Computed values

[PBE0-D3(BJ)] gas-phase reaction SiH3(CH2tBu) → SiH3 + CH2tBu: DH_298 (bond dissociation enthalpy) = 342.1 kJ/mol, reaction entropy change at 298 K, 1 bar = 181 J/(mol K)
[ωB97M-V//PBE0-D3(BJ)] the gas-phase reaction ZrCl3(StBu) → ZrCl3 + StBu (remark: not checked against measurements): DH_298 (bond dissociation enthalpy) = 346.6 kJ/mol, reaction free energy at 298 K and 1 bar = 295 kJ/mol, reaction free energy at 500 K and 1 bar = 257 kJ/mol, reaction free energy at 700 K and 1 bar = 219 kJ/mol
[PBE0-D3(BJ)] the gas-phase reaction MoCl2(OiPr)3 → MoCl2(OiPr)2 + OiPr (remark: not checked against measurements): DH_298 (bond dissociation enthalpy) = 264.3 kJ/mol, reaction entropy change at 298 K, 1 bar = 200 J/(mol K)
[ωB97M-V//PBE0-D3(BJ)] gas-phase reaction Hf(CF3)Cl3 → HfCl3 + CF3 (remark: not checked against measurements): DH_298 (bond dissociation enthalpy) = 303.2 kJ/mol, reaction free energy at 298 K and 1 bar = 252 kJ/mol, reaction free energy at 500 K and 1 bar = 216 kJ/mol, reaction free energy at 700 K and 1 bar = 180 kJ/mol
[ωB97M(2)//PBE0-D3(BJ)] gas-phase reaction AlMe2(SiH3) → AlMe(SiH3) + Me (remark: not checked against measurements): DH_298 (bond dissociation enthalpy) = 343.6 kJ/mol
[PBE0-D3(BJ)] the gas-phase reaction Mg(NEtMe)2 → Mg(NEtMe) + NEtMe (remark: not checked against measurements): DH_298 (bond dissociation enthalpy) = 271.2 kJ/mol, reaction entropy change at 298 K, 1 bar = 188 J/(mol K)
[PBE0-D3(BJ)] gas-phase reaction Ni(acac)2 → Ni(acac) + acac, acac: acetylacetonato (remark: not checked against measurements; a ground state's spin is unsure): DH_298 (bond dissociation enthalpy) = 360.3 kJ/mol, reaction entropy change at 298 K, 1 bar = 229 J/(mol K)
[CCSD(T)//PBE0-D3(BJ)] gas-phase reaction AuMe3(NH3) → AuMe3 + NH3: DH_298 (bond dissociation enthalpy) = 109.9 kJ/mol
[CCSD(T)//PBE0-D3(BJ)] gas-phase reaction GaBr3(py) → GaBr3 + pyridine, py: pyridine: DH_298 (bond dissociation enthalpy) = 140.9 kJ/mol
[r²SCAN-D4//PBE0-D3(BJ)] gas-phase reaction RhI2 → RhI + I (remark: not checked against measurements; a ground state's spin is unsure; spin-orbit coupling is treated only roughly; the program warned about an electronic state): DH_298 (bond dissociation enthalpy) = 226.0 kJ/mol
[ωB97M(2)//PBE0-D3(BJ)] gas-phase reaction Cu(acnac)2 → Cu(acnac) + acnac, acnac: 4-methylamino-3-penten-2-onato (remark: not checked against measurements): DH_298 (bond dissociation enthalpy) = 256.0 kJ/mol
[PBE0-D3(BJ)] gas-phase reaction Ti(NMe2)(OH)3 → Ti(NMe2)(OH)2 + OH (remark: not checked against measurements): DH_298 (bond dissociation enthalpy) = 432.6 kJ/mol, reaction entropy change at 298 K, 1 bar = 147 J/(mol K)